{"formula": "V2NiO6", "sg": "No. 12", "case": "ultrathin sheet, 1L nanosheet", "xc": "rev-vdW-DF2", "average nearest-neighbor distance ⟨dNN⟩ [Å]": 1.731, "z_max − z_min of the atomic positions [Å]": 6.083, "a [Å]": 3.087, "unit cell dimension b [Å]": 9.577}
{"formula": "Si2CN4", "sg": "No. 41", "case": "(100) surface, 11.0-Å-thick slab", "xc": "DFT-PBEsol", "average nearest-neighbor distance ⟨dNN⟩ [Å]": 1.483, "distance between the top and bottom atomic planes of the slab [Å]": 9.513, "minimum nearest-neighbour distance [Å]": 1.199}
{"formula": "VWN2", "sg": "No. 164", "case": "(10-10) surface, 9.7-Å-thick slab", "xc": "DFT-PBE", "average nearest-neighbor distance ⟨dNN⟩ [Å]": 2.054, "distance between the top and bottom atomic planes of the slab [Å]": 8.577, "minimum nearest-neighbour distance [Å]": 1.974}
{"formula": "CuPt-ordered AlGaAs2", "case": "(11-20) surface, 6.0-Å-thick slab", "xc": "DFT (LDA)", "average nearest-neighbor distance ⟨dNN⟩ [Å]": 2.429, "distance between the top and bottom atomic planes of the slab [Å]": 4.453, "minimum nearest-neighbour distance [Å]": 2.415}
{"formula": "AlCo3Fe2", "sg": "No. 123", "case": "(110) surface, 6.1-Å-thick slab", "xc": "DFT-PBE", "average nearest-neighbor distance ⟨dNN⟩ [Å]": 2.412, "distance between the top and bottom atomic planes of the slab [Å]": 4.329, "minimum nearest-neighbour distance [Å]": 2.379}
{"formula": "HgPt2Fe", "sg": "No. 123", "case": "(110) surface, 6.1-Å-thick slab", "xc": "DFT-PBE", "average nearest-neighbor distance ⟨dNN⟩ [Å]": 2.673, "distance between the top and bottom atomic planes of the slab [Å]": 5.068, "minimum nearest-neighbour distance [Å]": 2.557}
{"formula": "hexagonal MoP", "case": "(11-20) surface, 9.6-Å-thick slab", "xc": "DFT-PBEsol", "average nearest-neighbor distance ⟨dNN⟩ [Å]": 2.407, "distance between the top and bottom atomic planes of the slab [Å]": 8.295, "minimum nearest-neighbour distance [Å]": 2.360}
{"formula": "Bi2Ca2Sr2O", "sg": "No. 44", "case": "(100) surface, 7.2-Å-thick slab", "xc": "DFT-PBEsol", "average nearest-neighbor distance ⟨dNN⟩ [Å]": 2.691, "distance between the top and bottom atomic planes of the slab [Å]": 5.115, "minimum nearest-neighbour distance [Å]": 2.237}
{"formula": "Si2CGe", "sg": "No. 186", "case": "(11-20) surface, 6.9-Å-thick slab", "xc": "DFT-PBEsol", "average nearest-neighbor distance ⟨dNN⟩ [Å]": 1.997, "distance between the top and bottom atomic planes of the slab [Å]": 6.872, "minimum nearest-neighbour distance [Å]": 1.823}
{"formula": "CsCl", "case": "(001) film, about 11 Å thick, with Rb for the outermost Cs", "xc": "DFT-PBE", "average nearest-neighbor distance ⟨dNN⟩ [Å]": 3.395, "z_max − z_min of the atomic positions [Å]": 6.883, "distance from a substituent to the closest unsubstituted atom of the slab [Å]": 3.349}
{"formula": "MoSi2-type CuHf2", "sg": "No. 139", "case": "(001) surface, 16.5-Å-thick slab", "xc": "DFT-PBEsol", "average nearest-neighbor distance ⟨dNN⟩ [Å]": 2.784, "distance between the top and bottom atomic planes of the slab [Å]": 14.26, "minimum nearest-neighbour distance [Å]": 2.754}
{"formula": "Pb6S3Se2Te", "sg": "No. 12", "case": "(100) surface, 12.8-Å-thick slab", "xc": "DFT-PBEsol", "average nearest-neighbor distance ⟨dNN⟩ [Å]": 2.821, "distance between the top and bottom atomic planes of the slab [Å]": 10.80, "minimum nearest-neighbour distance [Å]": 2.725}
{"formula": "ThCr2Si2-type BaRu2As2", "sg": "I4/mmm", "case": "(101) surface, 11.8 Å film", "xc": "DFT-PBEsol", "average nearest-neighbor distance ⟨dNN⟩ [Å]": 2.592, "distance between the top and bottom atomic planes of the slab [Å]": 10.62, "minimum nearest-neighbour distance [Å]": 2.364}
{"formula": "In2GaP3", "sg": "Imm2", "case": "(100) surface, 4.0 Å film", "xc": "DFT (LDA)", "average nearest-neighbor distance ⟨dNN⟩ [Å]": 2.345, "distance between the top and bottom atomic planes of the slab [Å]": 2.491, "minimum nearest-neighbour distance [Å]": 2.269}
{"formula": "V2MnFe", "sg": "P4/mmm", "case": "(110) surface, 4.0 Å film", "xc": "DFT-PBEsol", "average nearest-neighbor distance ⟨dNN⟩ [Å]": 2.306, "distance between the top and bottom atomic planes of the slab [Å]": 1.985, "minimum nearest-neighbour distance [Å]": 2.303}
{"formula": "NbVC2", "sg": "No. 187", "case": "(11-20) surface, 7.6-Å-thick slab", "xc": "DFT-PBEsol", "average nearest-neighbor distance ⟨dNN⟩ [Å]": 1.954, "distance between the top and bottom atomic planes of the slab [Å]": 6.105, "minimum nearest-neighbour distance [Å]": 1.497}
{"formula": "GaInSeTe", "sg": "No. 5", "case": "(100) surface, 8.4-Å-thick slab", "xc": "DFT-PBE", "average nearest-neighbor distance ⟨dNN⟩ [Å]": 2.643, "distance between the top and bottom atomic planes of the slab [Å]": 7.593, "minimum nearest-neighbour distance [Å]": 2.486}
{"formula": "FeB-type TiSi", "sg": "Pnma", "case": "(001) surface, 10.0 Å film", "xc": "DFT-PBE", "average nearest-neighbor distance ⟨dNN⟩ [Å]": 2.468, "distance between the top and bottom atomic planes of the slab [Å]": 9.195, "minimum nearest-neighbour distance [Å]": 2.381}
{"formula": "Ag2GeS3", "sg": "No. 36", "case": "(010) surface, 3.5-Å-thick slab", "xc": "DFT-PBEsol", "average nearest-neighbor distance ⟨dNN⟩ [Å]": 2.241, "distance between the top and bottom atomic planes of the slab [Å]": 1.989, "minimum nearest-neighbour distance [Å]": 2.142}
{"formula": "AlGa2P2As", "sg": "No. 8", "case": "(010) surface, 7.8-Å-thick slab", "xc": "DFT-PBEsol", "average nearest-neighbor distance ⟨dNN⟩ [Å]": 2.351, "distance between the top and bottom atomic planes of the slab [Å]": 6.488, "minimum nearest-neighbour distance [Å]": 2.323}
{"formula": "BiTl2SbSe4", "sg": "No. 12", "case": "(010) surface, 8.4-Å-thick slab", "xc": "DFT-PBEsol", "average nearest-neighbor distance ⟨dNN⟩ [Å]": 2.774, "distance between the top and bottom atomic planes of the slab [Å]": 6.635, "minimum nearest-neighbour distance [Å]": 2.614}
{"formula": "BiSbS3", "sg": "No. 8", "case": "ultrathin sheet, 2 monolayers", "xc": "PBE+D3(BJ)", "average nearest-neighbor distance ⟨dNN⟩ [Å]": 2.570, "z_max − z_min of the atomic positions [Å]": 15.49, "average spacing between neighboring layers [Å]": 8.890}
{"formula": "1T-VTe2", "case": "ultrathin sheet, 2 monolayers", "xc": "r²SCAN+D3(BJ)", "average nearest-neighbor distance ⟨dNN⟩ [Å]": 2.713, "z_max − z_min of the atomic positions [Å]": 10.20, "average spacing between neighboring layers [Å]": 6.772}
{"formula": "RuB2-type OsB2", "case": "(100) surface, 8.7-Å-thick slab", "xc": "DFT-PBE", "average nearest-neighbor distance ⟨dNN⟩ [Å]": 1.895, "distance between the top and bottom atomic planes of the slab [Å]": 7.073, "minimum nearest-neighbour distance [Å]": 1.713}
{"formula": "Ga4InAs5", "sg": "No. 44", "case": "(100) surface, 4.1-Å-thick slab", "xc": "DFT-PBE", "average nearest-neighbor distance ⟨dNN⟩ [Å]": 2.462, "distance between the top and bottom atomic planes of the slab [Å]": 2.808, "minimum nearest-neighbour distance [Å]": 2.438}
{"formula": "Mg3Zn2O5", "sg": "C2/m", "case": "(100) surface, 4.4 Å film", "xc": "DFT-PBE", "average nearest-neighbor distance ⟨dNN⟩ [Å]": 1.909, "distance between the top and bottom atomic planes of the slab [Å]": 3.021, "minimum nearest-neighbour distance [Å]": 1.881}
{"formula": "AgLiNa3Cl3Br2", "sg": "No. 44", "case": "(100) surface, 4.0-Å-thick slab", "xc": "DFT-PBEsol", "average nearest-neighbor distance ⟨dNN⟩ [Å]": 2.537, "distance between the top and bottom atomic planes of the slab [Å]": 7.338, "minimum nearest-neighbour distance [Å]": 2.358}
{"formula": "HgCdTe2", "sg": "No. 156", "case": "(11-20) surface, 9.2-Å-thick slab", "xc": "DFT-PBEsol", "average nearest-neighbor distance ⟨dNN⟩ [Å]": 2.761, "distance between the top and bottom atomic planes of the slab [Å]": 7.298, "minimum nearest-neighbour distance [Å]": 2.741}
{"formula": "ε-Ti2N", "sg": "P42/mnm", "case": "(001) surface, 7.5 Å film", "xc": "DFT-PBEsol", "average nearest-neighbor distance ⟨dNN⟩ [Å]": 1.993, "distance between the top and bottom atomic planes of the slab [Å]": 5.993, "minimum nearest-neighbour distance [Å]": 1.909}
{"formula": "MgZnTe2", "sg": "P3m1", "case": "(11-20) surface, 11.0 Å film", "xc": "DFT-PBEsol", "average nearest-neighbor distance ⟨dNN⟩ [Å]": 2.644, "distance between the top and bottom atomic planes of the slab [Å]": 9.435, "minimum nearest-neighbour distance [Å]": 2.563}
{"formula": "trigonal Y2O2S", "case": "(11-20) surface, 3.8-Å-thick slab", "xc": "DFT-PBEsol", "average nearest-neighbor distance ⟨dNN⟩ [Å]": 2.209, "distance between the top and bottom atomic planes of the slab [Å]": 2.078, "minimum nearest-neighbour distance [Å]": 2.075}
{"formula": "hcp Ni", "case": "(0001) surface, 22.1-Å-thick slab", "xc": "DFT-PBEsol", "average nearest-neighbor distance ⟨dNN⟩ [Å]": 2.441, "distance between the top and bottom atomic planes of the slab [Å]": 20.02, "minimum nearest-neighbour distance [Å]": 2.431}